{"compound": "a-SiO2 with 1.4 free OH/nm²", "system": "reaction Si* + 4 CF3COOH(g) → Si vacancy holding 4 H + Si(CF3COO)4(g) at a top Si atom (originally bonded to 4 O), 1.45 nm² cell", "method": "rev-vdW-DF2//r2SCAN+rVV10", "remark": "r2SCAN+rVV10 missed its lab check on which materials etch; a state may be metastable; another Si also takes a fifth neighbour, which the equation doesn't show; one patch of a glass that a learned potential made; the site is in a strained three-membered ring; the surface is metastable, as it has a lower form", "ΔE_overall per atom removed [eV]": -1.21}
{"compound": "Cu substituting for Ru at the coincidence interface of RuAl(110) with O-terminated α-quartz SiO2(0001)", "system": "one solute atom per 1.26 nm², matched at 10:6 surface cells, rotated by 0°, SiO2 strained by 1.1% and -1%", "method": "DFT (r2SCAN)", "remark": "this method missed its lab check; an idealized interface, with no sites tried inside the SiO2; the partner has distorted; may not be fully relaxed; the host has moments that may be an artifact; the interface was relaxed in a higher electronic state; the conductor would break within itself first; the fracture surfaces are metastable; the bare oxygen-rich face may have a lower form", "Rice-Wang strengthening energy per solute atom (positive = strengthening, negative = embrittling), solute remaining on the RuAl surface [eV]": 0.89, "shift in the work of separation per unit interface area due to segregation, for cleavage leaving the solute on RuAl [J m-2]": 0.11}
{"compound": "a-GaZnO (Ga:Zn = 1:1)", "system": "O atom (bonded to 2 Ga and 1 Zn at 1.82 to 1.94 Å), defect-free, quenched sample 8", "method": "LAK on r2SCAN geometries", "remark": "such values missed their lab check; a learned potential made the glass", "¹⁷O QCC (C_Q) [MHz]": 5.20}
{"compound": "Ru", "space_group": "Fm-3m", "system": "under a constant hydrostatic tension of 2 GPa, in tension along [111], other stresses relaxed, stress and strain counted from the hydrostatic state", "method": "DFT (PBEsol)", "remark": "past the first instability in r2SCAN", "true stress at 5% elongation [GPa]": 26.2, "true stress at 7.5% elongation [GPa]": 35.8, "true stress at 10% elongation [GPa]": 43.1, "true stress at 12.5% elongation [GPa]": 48.1, "true stress at 15% elongation [GPa]": 51.2, "true stress at 17.5% elongation [GPa]": 52.6}
{"compound": "the reaction 1/4 ZrSi2(s) + SiH3Cl(g) → 3/2 Si(s) + 1/4 ZrCl4(g) + 3/2 H2(g)", "method": "r2SCAN+rVV10//rev-vdW-DF2", "remark": "this method missed its lab check, putting depositions too far uphill", "electronic energy change of the reaction, ΔE [eV]": -0.33, "Gibbs reaction energy at 200 °C, all gases at 1 bar each [eV]": -0.69, "Gibbs reaction energy at 300 °C, all gases at 1 bar each [eV]": -0.75, "Gibbs reaction energy at 400 °C, all gases at 1 bar each [eV]": -0.82}
{"compound": "amorphous indium gallium zinc oxide with an atomic ratio of In:Ga:Zn = 5:1:6", "system": "O atom (bonded to 1 In and 3 Zn at 1.93 to 2.20 Å), defect-free, quenched sample 7", "method": "r2SCAN with semicore states", "remark": "such values missed their lab check; a learned potential made the glass", "¹⁷O QCC (C_Q) [MHz]": 2.33}
{"compound": "Ge(100)-(2×1), with one H on each dimer atom", "system": "etch step (*Ge)2(*GeH)GeBr + HBr(g) → (*Ge)2GeBr2 + *GeH2 (HBr breaking the Ge-Ge dimer bond), 1.28 nm² cell", "method": "r2SCAN+rVV10", "remark": "not checked against measurements", "adsorption energy of the pre-reaction complex (negative if exothermic) [eV]": -0.25, "product energy relative to the separated reactants [eV]": -0.06, "E(product) − E(separated reactants) at the best site found [eV]": -0.46}
{"compound": "decomposition of adsorbed Zn(C2H5)2 to adsorbed Zn(C2H5) and adsorbed C2H5 on Rh(111) with 9.9 preadsorbed F atoms per nm²", "system": "1.01 nm² cell", "method": "RPBE//rev-vdW-DF2", "remark": "only an estimate, as no saddle converged; a reactant or product has no intact minimum", "ETS − E(gas-phase reactant) [eV]": -1.60}
{"compound": "ZB GaAs", "system": "B-on-Ga substitution next to antisite Ga on the As sublattice, charge -1, spin 1/2, about Cs symmetry, nucleus: As with 4 Ga at 2.45 to 2.46 Å, 4.1 Å from the atom with the most spin, mean of 2 alike", "method": "PBEsol on HSE06 geometries", "remark": "the isotropic part lacks core polarization; in a test radical the isotropic part was over 25% off the all-electron value", "⁷⁵As isotropic hfcc [MHz]": 13.5, "b(⁷⁵As) (anisotropic hf term, A∥ = a + 2b) [MHz]": 6.68}
{"compound": "the aqueous cleavage of the Zn-S bond of Zn(OH)(H2O)2-SH (a cluster model of ZnS) by H3PO4", "system": "3 further explicit waters, etchant at 1 mol/L, an alternative to the lowest path found, a path on which the metal first binds the new group", "method": "PBE0-D3(BJ)/SMD//B3LYP-D4", "remark": "this method missed its lab check; the metal has fewer neighbors than in many solids, so may react far more easily than its film; the metal may hold too few waters; ωB97M-V's barriers on metals are below measured ones", "free energy of activation ΔG_act (25 °C, max. rise from reactants or any prior minimum) [kJ mol⁻¹]": 67.3}
{"compound": "gas-phase oxidative addition of CH3CH2I to IrCl3 to form Ir(C2H5)Cl3I", "method": "ωB97M-V//ωB97X-D3(BJ)", "Eckart tunnelling correction κ at 100 °C for the highest transition state in the singlet channel": 1, "Eckart tunnelling correction κ at 200 °C for the highest transition state in the singlet channel": 1, "Eckart tunnelling correction κ at 300 °C for the highest transition state in the singlet channel": 1, "Eckart tunnelling correction κ at 400 °C for the highest transition state in the singlet channel": 1}
{"compound": "C", "space_group": "Fd-3m", "system": "substitutional Ge next to substitutional S, charge -1, spin 1/2, about Cs symmetry, nucleus: C with 3 C at 1.50 Å and 1 S at 1.97 Å, with the most spin", "method": "r2SCAN on HSE06 geometries", "remark": "in a test radical the isotropic part was over 25% off the all-electron value", "isotropic ¹³C hyperfine coupling constant [MHz]": 214, "¹³C anisotropic hyperfine parameter b (A∥ = a + 2b) [MHz]": 37.9}
{"compound": "Ba,Nb-codoped polar orthorhombic ZrO2 (Pca2₁) with 6.25% Ba and 12.5% Nb on the cation sites", "system": "stress-free, one quasi-random Zr26Nb4Ba2O64 cell, uniform polarization reversal with oxygen crossing the cation planes, through Pbcm", "method": "DFT (PBEsol)", "remark": "the same calculation in r2SCAN+rVV10 missed its lab check; real films switch at far lower fields", "intrinsic switching field from the maximum slope of the energy path, forward [MV/cm]": 11.8, "intrinsic coercive field from the maximum slope of the switching path, backward [MV/cm]": 14.0}
{"compound": "the product complex of the gas-phase protolysis Sb(N(CH3)2)3 + HI → Sb(N(CH3)2)2I + HN(CH3)2", "system": "singlet", "method": "ωB97X-D3(BJ)", "S_rel (298 K, 1 bar, separated reactants as zero) [J/(mol K)]": -133.8, "sum of Hirshfeld charges on the atoms of the first reactant [e]": 0.07}
{"compound": "adsorbed methanol (MeOH) on the bare (110) facet of GaSb", "system": "coverage 0.63 per nm², intact", "method": "HSE06-D3//r2SCAN+rVV10", "remark": "the same calculation in r2SCAN+rVV10 missed its lab check", "energy of adsorption, negative when adsorption is favorable [eV]": -0.89}
{"compound": "interstitial C near the interface of SiO2 on Si3N4", "system": "1.3 Å into the amorphous SiO2 from interface 2, bonded to 1 N + 1 O + 1 Si at charge +2, bonded to 1 O + 2 Si at charge -2", "method": "hybrid DFT (HSE06)", "remark": "one site in one model; this method missed its lab check", "Fermi level above the amorphous Si3N4 VBM at which charge states -1 and -2 have equal formation energy [eV]": 3.77, "thermodynamic transition level (-1/-2), energy below the conduction band minimum of amorphous Si3N4 [eV]": 0.67, "Fermi level above the amorphous SiO2 VBM at which charge states -1 and -2 have equal formation energy [eV]": 6.11, "thermodynamic transition level (-1/-2), energy below the conduction band minimum of amorphous SiO2 [eV]": 1.36}
{"compound": "amorphous indium gallium zinc oxide with an atomic ratio of In:Ga:Zn = 2:1:2", "system": "O atom (bonded to 2 In and 1 Zn; 3.51 Å from the defect) at interstitial H (charge +1; as a hydroxyl; nearest metals Zn at 2.5 Å, Ga at 2.5 Å, Zn at 2.5 Å, In at 2.7 Å and In at 2.7 Å)", "method": "HSE06 on r2SCAN geometries", "remark": "such values missed their lab check; a learned potential made the glass; includes a lasting rearrangement of the glass", "¹⁷O QCC (C_Q) [MHz]": 3.82}
{"compound": "Al-substituted Ti site in an a-ZrO2 stack with TiN(001) electrodes on both sides and 5.2 more O per square nanometre", "system": "in the electrode's outer plane at interface 1, at a site bonded to 5 N + 1 O, 8.6×10¹³ per cm²", "method": "hybrid DFT (HSE06)", "remark": "one site in one model", "qB(Al), the net Bader charge [e]": 2.53}
{"compound": "CH3CCH2 adsorbed on Al/Cu-terminated θ-CuAl2(101)", "method": "r2SCAN+rVV10//rev-vdW-DF2", "remark": "the same calculation in rev-vdW-DF2 missed its lab check", "formation energy w.r.t. CH4(g) + H2(g) [eV]": 2.70}
{"compound": "gas-phase abstraction MoH2(EtCp)2 + CH3 → MoH(EtCp)2 + CH4", "method": "ωB97X-D3(BJ)", "activation entropy at 298 K and 1 bar relative to the separated reactants on the doublet surface [J/(mol K)]": -131.8, "ΔZPE‡ (doublet, relative to separated reactants) [kJ mol⁻¹]": 3.8}
{"compound": "a free-standing (011) film of 8 cation layers cut from polar orthorhombic (Pca21) HfO2", "system": "polar axis c, with 3 × (O replaced by NH) on each face per 37 Å² cell", "method": "LDA on r2SCAN+rVV10 geometries", "remark": "not checked against measurements; it may have no barrier to the lower form; sensitive to the arrangement of H; only metastable", "vacuum level of the positively polarized surface relative to the negatively polarized surface [eV]": -0.76}
{"compound": "reaction 2 RuAl(s) + Al(CH3CH(CH2)CH3)3(g) → Ru2Al3(s) + 21/4 C(s) + 27/4 CH4(g)", "method": "rev-vdW-DF2", "remark": "this method missed its lab check, putting depositions too far uphill", "electronic energy change of the reaction, ΔE [eV]": -3.47, "Gibbs reaction energy at 200 °C, all gases at 1 bar each [eV]": -7.30, "Gibbs reaction energy at 300 °C, all gases at 1 bar each [eV]": -8.00, "Gibbs reaction energy at 400 °C, all gases at 1 bar each [eV]": -8.69}
{"compound": "the reaction HfCpCl3* + SiCl3* → HfCpCl2* + SiCl4* on Si-terminated HfSi(210) (axes b < c < a)", "method": "RPBE//rev-vdW-DF2", "energy barrier measured from the isolated adsorbed reactants [eV]": 1.46}
{"compound": "the reaction CoH(PF3)4* → CoH(PF3)3* + PF3* on Co/Si-terminated CoSi(100) precovered with 20.5 Co per nm²", "system": "1.56 nm² cell", "method": "rev-vdW-DF2", "remark": "this method missed its lab check on clean surfaces' barriers; the path may rise further; only an estimate, as no saddle converged; further bonds break past the saddle", "ETS − E(gas-phase reactant) [eV]": -0.42}